Calculated properties

1. C11H14N2O [C2/c]: r2SCAN+rVV10 electrons per atom (filled shells, N 2p) 3.5, band centre from the valence band top (filled shells, N 2p) -2.95 eV
2. orthorhombic La2Pd2Pt6Sb [Amm2, #38]: r2SCAN electrons per atom (filled shells, Pt 5d) 9.0, band centre from the Fermi level (filled shells, Pt 5d) -3.21 eV, electrons per atom (filled shells, Sb 5s) 1.5, band centre from the Fermi level (filled shells, Sb 5s) -10.67 eV, electrons per atom (filled shells, Sb 5p) 3.3, band centre from the Fermi level (filled shells, Sb 5p) -4.38 eV
3. monoclinic Y3Pd2Pt [P2_1/m, #11]: r2SCAN electrons per atom (filled shells, Y 4d) 1.9, band centre from the Fermi level (filled shells, Y 4d) -2.40 eV, electrons per atom (filled shells, Pd 4d) 9.3, band centre from the Fermi level (filled shells, Pd 4d) -3.37 eV, electrons per atom (filled shells, Pt 5d) 9.0, band centre from the Fermi level (filled shells, Pt 5d) -3.50 eV
4. orthorhombic Ba2PtIrN2 [Pmmm, #47]: r2SCAN electrons per atom (filled shells, N 2p) 4.2, band centre from the Fermi level (filled shells, N 2p) -4.43 eV
5. rhombohedral Tl4Sc3PaTe8 [R-3m, #166]: r2SCAN+rVV10 electrons per atom (filled shells, Tl 6s) 1.9, band centre from the Fermi level (filled shells, Tl 6s) -6.06 eV, electrons per atom (filled shells, Tl 6p) 1.1, electrons per atom (filled shells, Sc 3d) 1.7, band centre from the Fermi level (filled shells, Sc 3d) -3.03 eV, electrons per atom (filled shells, Pa 6d) 2.6
6. monoclinic LiEuB3S6 [Cc, #9]: r2SCAN electrons per atom (filled shells, Eu 5d) 1.2, electrons per atom (filled shells, Eu 4f) 6.9, band centre from the valence band top (filled shells, Eu 4f) -0.07 eV, electrons per atom (filled shells, B 2p) 2.3, electrons per atom (filled shells, S 3p) 4.4, band centre from the valence band top (filled shells, S 3p) -4.57 eV
7. ScZrIrAg [F-43m]: r2SCAN electrons per atom (filled shells, Sc 3d) 1.8, band centre from the Fermi level (filled shells, Sc 3d) -2.50 eV, electrons per atom (filled shells, Zr 4d) 3.1, band centre from the Fermi level (filled shells, Zr 4d) -2.57 eV, electrons per atom (filled shells, Ir 5d) 8.0, band centre from the Fermi level (filled shells, Ir 5d) -3.05 eV
8. alforsite (Ba5(PO4)3Cl): r2SCAN electrons per atom (filled shells, Ba 5p) 5.9, band centre from the valence band top (filled shells, Ba 5p) -10.21 eV, electrons per atom (filled shells, P 3p) 1.1, band centre from the valence band top (filled shells, P 3p) -4.37 eV, electrons per atom (filled shells, O 2p) 5.2, band centre from the valence band top (filled shells, O 2p) -2.11 eV
9. MnSO4 [Pmn21]: r2SCAN+U electrons per atom (filled shells, Mn 3d) 5.1, band centre from the valence band top (filled shells, Mn 3d) -1.93 eV, electrons per atom (filled shells, S 3p) 1.2, band centre from the valence band top (filled shells, S 3p) -7.03 eV, electrons per atom (filled shells, O 2p) 4.9, band centre from the valence band top (filled shells, O 2p) -3.81 eV
10. tetragonal Y2Cu3AgGe4 [P-4m2, #115]: r2SCAN electrons per atom (filled shells, Y 4d) 2.1, band centre from the Fermi level (filled shells, Y 4d) -2.71 eV, electrons per atom (filled shells, Cu 3d) 9.7, band centre from the Fermi level (filled shells, Cu 3d) -3.65 eV, electrons per atom (filled shells, Ag 4d) 9.7, band centre from the Fermi level (filled shells, Ag 4d) -5.64 eV
11. rhombohedral Sr2Cu6GaAl [R-3m, #166]: r2SCAN electrons per atom (filled shells, Cu 3d) 9.8, band centre from the Fermi level (filled shells, Cu 3d) -3.15 eV, electrons per atom (filled shells, Ga 4s) 1.4, band centre from the Fermi level (filled shells, Ga 4s) -7.13 eV, electrons per atom (filled shells, Ga 4p) 3.2, band centre from the Fermi level (filled shells, Ga 4p) -2.82 eV
12. monoclinic Ni4Au2Sn7 [C2/m, #12]: r2SCAN electrons per atom (filled shells, Ni 3d) 8.9, band centre from the Fermi level (filled shells, Ni 3d) -2.11 eV, electrons per atom (filled shells, Au 5d) 9.6, band centre from the Fermi level (filled shells, Au 5d) -4.98 eV, electrons per atom (filled shells, Sn 5s) 1.5, band centre from the Fermi level (filled shells, Sn 5s) -7.68 eV
13. orthorhombic Fr2CoCrS4 [Fddd, #70]: r2SCAN+rVV10 electrons per atom (filled shells, Co 3d) 7.4, band centre from the valence band top (filled shells, Co 3d) -3.27 eV, electrons per atom (filled shells, Cr 3d) 5.0, band centre from the valence band top (filled shells, Cr 3d) -3.13 eV, electrons per atom (filled shells, S 3p) 4.8, band centre from the valence band top (filled shells, S 3p) -3.41 eV
14. tetragonal CsRbPaO4 [I4mm, #107]: r2SCAN electrons per atom (filled shells, Cs 5p) 5.9, band centre from the Fermi level (filled shells, Cs 5p) -7.00 eV, electrons per atom (filled shells, Rb 4p) 5.9, band centre from the Fermi level (filled shells, Rb 4p) -9.75 eV, electrons per atom (filled shells, Pa 6d) 1.7, band centre from the Fermi level (filled shells, Pa 6d) -2.73 eV
15. monoclinic Pb2UO2(TeO3)3 [P2_1/c, #14]: r2SCAN electrons per atom (filled shells, O 2p) 4.8, band centre from the valence band top (filled shells, O 2p) -2.50 eV
16. tetragonal La3RuPd2 [P4/mmm, #123]: r2SCAN electrons per atom (filled shells, Pd 4d) 9.3, band centre from the Fermi level (filled shells, Pd 4d) -3.27 eV